Calculated properties

DFT-r2SCAN predicts that Cm2WN4 (Fddd, no. 70) has a formation energy of -1.29 eV/atom.